Computed values

formula  space group  system  functional  result
PtAl2 (platinum dialuminide)  Fm-3m, cubic  fluorite structure, (110)[1-10] shear, other stress components relaxed  r2SCAN meta-GGA  ε⊥ (normal to the slip plane) at shear strain γ = 1.4% 0.0 %; ε⊥ (normal to the slip plane) at shear strain γ = 3.5% 0.1 %; ε⊥ (normal to the slip plane) at shear strain γ = 7% 0.3 %; ε⊥ (normal to the slip plane) at shear strain γ = 10.5% 0.6 %
InAs (indium monoarsenide)  F-43m, cubic  sheared along [100] on (001), cell otherwise free to relax  r2SCAN meta-GGA  ε⊥ (normal to the slip plane) at shear strain γ = 21% 4.0 %; ε⊥ (normal to the slip plane) at shear strain γ = 24.5% 5.2 %; ε⊥ (normal to the slip plane) at shear strain γ = 28% 6.3 %; ε⊥ (normal to the slip plane) at shear strain γ = 29.8% 6.9 %; ε⊥ (normal to the slip plane) at shear strain γ = 30.6% 7.9 %